Calculated properties

Experimentally, ZrO2 (P21/c) has a density of 5.68 g/cm³ (α) and a cohesive energy of 7.59 eV per atom (atomization enthalpy at 298 K, from measured heats, thermochemical cycle). At the r²SCAN level, baddeleyite (ZrO₂) shows a density of 5.78 g/cm³, an energy above competing phases of -365 meV/atom and a cohesive energy of 7.52 eV/atom.
At the r²SCAN level, AcLaO₃ (space group P3m1) shows a density of 7.90 g/cm³, an energy above competing phases of 8 meV/atom and a cohesive energy of 6.83 eV/atom.
According to r²SCAN, Zn₃La₄Li (space group I4/mmm) has a density of 5.83 g/cm³, an energy above competing phases of 13 meV/atom, a cohesive energy of 2.96 eV/atom and a states at Fermi level of 0.90 per eV per atom.
Experiment gives In2Se3 (orthorhombic) a density of 5.67 g/cm³. Experiment gives In2Se3 (phase not stated) a cohesive energy of 3.05 eV per atom (heats of formation). At the r2SCAN+rVV10 level, In₂Se₃ (space group R-3c) shows a density of 6.06 g/cm³, an energy above competing phases of 23 meV/atom, a cohesive energy of 3.32 eV/atom and a states at Fermi level of 0.01 per eV per atom.
According to r²SCAN, Ni₇Mn₄Ge₆ (space group Im-3m) has a density of 7.90 g/cm³, an energy above competing phases of 28 meV/atom, a cohesive energy of 4.33 eV/atom and a states at Fermi level of 0.37 per eV per atom.
At the r²SCAN level, Au₃Pt₄Pd₂ (space group Immm) shows a density of 18.37 g/cm³, an energy above competing phases of 32 meV/atom, a cohesive energy of 4.58 eV/atom and a states at Fermi level of 1.09 per eV per atom.
At the r²SCAN level, Rh3Te8 (space group R-3) shows a density of 8.02 g/cm³, an energy above competing phases of -10 meV/atom, a cohesive energy of 3.53 eV/atom and a states at Fermi level of 0.30 per eV per atom.
At the r2SCAN+rVV10 level, MoV₃CaLiO₁₂ (space group C2/m) shows a density of 3.75 g/cm³ and a cohesive energy of 5.85 eV/atom.
According to r²SCAN, Cr₂Ba₅O₇ (space group Immm) has a density of 5.99 g/cm³, an energy above competing phases of 5 meV/atom and a cohesive energy of 5.23 eV/atom.
At the r²SCAN level, PdCs₂Si₅Se₄S₈ (space group I4/mcm) shows a density of 2.73 g/cm³, an energy above competing phases of 17 meV/atom and a cohesive energy of 3.98 eV/atom.
According to r²SCAN, Zr4N3 (space group C2/m) has a density of 6.97 g/cm³, an energy above competing phases of 1 meV/atom, a cohesive energy of 7.01 eV/atom and a states at Fermi level of 0.36 per eV per atom.
At the r2SCANh level, IrInSc₆Bi₈Sr₁₆O₄₈ (space group P-1) shows a density of 6.70 g/cm³.
According to r²SCAN, Ag2HfO3 (space group C2/m) has a density of 8.16 g/cm³, an energy above competing phases of 44 meV/atom and a cohesive energy of 5.37 eV/atom.
According to r²SCAN, Ta₃HfIn₃Ba₅O₁₈ (space group C2/m) has a density of 7.94 g/cm³, an energy above competing phases of 28 meV/atom and a cohesive energy of 6.29 eV/atom.
At the r²SCAN level, SnNi₆Sb (space group P4/mmm) shows a density of 9.81 g/cm³, an energy above competing phases of 13 meV/atom, a cohesive energy of 4.33 eV/atom and a states at Fermi level of 0.45 per eV per atom.
At the r2SCAN+rVV10 level, W₄Te₇Se (space group P6₃mc) shows a density of 9.39 g/cm³, an energy above competing phases of 35 meV/atom and a cohesive energy of 4.63 eV/atom.
According to r²SCAN, KNa2Cu2AgAs2 (space group C2/m) has a density of 4.51 g/cm³, an energy above competing phases of -7 meV/atom and a cohesive energy of 2.84 eV/atom.
According to r2SCAN+rVV10, MS2-LiB has a density of 1.33 g/cm³, a cohesive energy of 4.15 eV/atom and a states at Fermi level of 0.144 per eV per atom.
At the GGA-PBEsol level, MgIn4Te4 (space group R-3m) shows a density of 6.21 g/cm³, an energy above competing phases of 29 meV/atom and a states at Fermi level of 0.28 per eV per atom.
At the r2SCAN+rVV10 level, Cu₂La₂Te₃Se (space group P2₁) shows a density of 6.85 g/cm³, an energy above competing phases of 44 meV/atom and a cohesive energy of 4.65 eV/atom.
As measured, Ba2SiO4 (Pnma) has a density of 5.4 g/cm³. At the r²SCAN level, Ba₂SiO₄ (space group P6₃) shows a density of 5.34 g/cm³, an energy above competing phases of 32 meV/atom and a cohesive energy of 6.10 eV/atom.
At the r²SCAN level, Tl15Sr16AuBr32Cl16 (space group P2) shows a density of 4.72 g/cm³, an energy above competing phases of 41 meV/atom and a cohesive energy of 3.51 eV/atom.
At the r²SCAN level, TaSiS (space group P4/nmm) shows a density of 7.65 g/cm³, an energy above competing phases of 152 meV/atom, a cohesive energy of 5.89 eV/atom and a states at Fermi level of 0.37 per eV per atom.
As measured, ThS (Fm-3m) has a density of 9.56 g/cm³ (NaCl type, X-ray density, X-ray diffraction) and a cohesive energy of 6.55 eV per atom (heat of atomization). At the r2SCAN+rVV10 level, ThS (space group Fm-3m) shows a density of 9.45 g/cm³, an energy above competing phases of -147 meV/atom, a cohesive energy of 6.79 eV/atom and a states at Fermi level of 0.62 per eV per atom.
At the r²SCAN level, CsC₈ (space group P6/mmm) shows a density of 2.96 g/cm³, an energy above competing phases of -20 meV/atom, a cohesive energy of 6.92 eV/atom and a states at Fermi level of 0.21 per eV per atom.
At the r²SCAN level, Cd₂GeSiP₄ (space group I-4) shows a density of 4.27 g/cm³, an energy above competing phases of 0 meV/atom and a cohesive energy of 3.26 eV/atom.
At the r²SCAN level, Ti3Au4N2 (space group P-3m1) shows a density of 12.62 g/cm³, a cohesive energy of 5.14 eV/atom and a states at Fermi level of 0.50 per eV per atom.
Experimentally, AgCl (Fm-3m) has a density of 5.6 g/cm³ (cerargyrite) and a cohesive energy of 533.3 kJ/mol, or 2.7636 eV per atom (enthalpy of atomisation at 298.15 K). At the r²SCAN level, rocksalt AgCl (space group Fm-3m) shows a density of 5.58 g/cm³ and a cohesive energy of 2.71 eV/atom.
Measurements on SiC (P63mc) find a density of 3.16 g/cm³ (4H). Measurements on SiC (phase not stated) find a cohesive energy of 1185 kJ/mol. According to r²SCAN, 4H-SiC (space group P63mc) has a density of 3.23 g/cm³, an energy above competing phases of -294 meV/atom and a cohesive energy of 6.44 eV/atom.
At the r2SCAN+rVV10 level, Sc₈GeTe₁₂ (space group P-3m1) shows a density of 5.37 g/cm³, an energy above competing phases of 128 meV/atom, a cohesive energy of 4.47 eV/atom and a states at Fermi level of 0.31 per eV per atom.
At the r²SCAN level, SrBe4O5 (space group Cmm2) shows a density of 3.20 g/cm³, an energy above competing phases of 74 meV/atom and a cohesive energy of 6.03 eV/atom.
In experiments on NaO2 (Pnnm), the density is 2.25 g/cm³ (marcasite type (III), below -77 C). According to r²SCAN, marcasite-type NaO₂ has a density of 2.31 g/cm³, an energy above competing phases of -30 meV/atom and a cohesive energy of 3.11 eV/atom.